Computed values

Formula; Space group; Case; Method; Result
Y3NiZn2Al3; P-62m; -; PBEsol+DMFT; "maximum dynamically screened moment of a d shell in the paramagnetic state 0.035 Bohr magnetons; largest instantaneous d-shell magnetic moment 0.996 Bohr magnetons; effective mass enhancement 1.019"
GeC; P3m1; at 2 GPa; GGA-PBEsol; V/N 11.8 A^3/atom
S; P-1; at 1.5 GPa; HSE12s; calculated min. direct gap 3.176 eV
Cs2CdGeO4; I-4; -; GGA-PBEsol; "arithmetic mean of the Voigt and Reuss shear moduli 17.50 GPa; Young's modulus (Voigt–Reuss–Hill average) 47.35 GPa; C11 106.7 GPa; C12 33.93 GPa; C13 46.25 GPa"